| formula | symmetry | case | functional | remark | result |
|---|---|---|---|---|---|
| cubic MgCu6O8 | Fm-3m, No. 225 | - | r2SCAN meta-GGA | - | magnetization M 0.13 Bohr magnetons per atom |
| monoclinic Hf4Ca3SrO12 | Pm, No. 6 | N on the O site (N_O), 2c (0.69, 0.31, 0.66) | r2SCAN with HSE06 band edges | further charges may be stable | (3+/2+) CTL above the VBM 1.51 eV; (3+/2+) CTL below the CBM 4.56 eV; (2+/+) CTL above the VBM 1.52 eV; (2+/+) CTL below the CBM 4.55 eV; (+/0) CTL above the VBM 1.77 eV; (+/0) CTL below the CBM 4.29 eV |
| YCo5Si3 | P63/m | neutral Si vacancy, site 6h at 0.25 0.13 0.25, Si-rich | r2SCAN meta-GGA | - | defect formation energy without geometry optimisation 3.85 eV; net moment change 4.3 Bohr magnetons |
| orthorhombic CoGeTe | Pbca, No. 61 | - | r2SCAN with HSE06 band edges | - | p-type pinning level above the valence band edge -0.01 eV; EC − EF at the n-type dopability limit -0.24 eV |
| triclinic VZn2BiO6(100) surface | P-1, No. 2 | O-terminated, with O and O beneath, from the bulk band edges | HSE06 hybrid DFT | - | valence band maximum below the vacuum level 7.12 eV |
| M'-LuTaO4 | P2/c | Ta vacancy, in the growth that favours it most | r2SCAN with HSE06 band edges | further charges may be stable | defect formation energy ΔHD,q (q = -5, EF = EV) 18.87 eV |
| monoclinic Bi2BaO4 | C2/m, No. 12 | - | r2SCAN+rVV10 | - | monolayer EA 1.29 eV; monolayer thickness between outermost atomic centers 7.11 angstrom; layer-to-layer distance in the crystal 9.80 angstrom; minimum interlayer atom–atom distance 3.44 angstrom |
| β-gallium sesquioxide | - | Br hopping between interstitial positions, q = -1 | r2SCAN meta-GGA | In r2SCAN a form with the displaced host atom further from the guest, or the host further rearranged, lies up to 0.2 eV below the lowest compact form; this method missed its lab check | diffusion barrier along [0 1 0] 0.75 eV |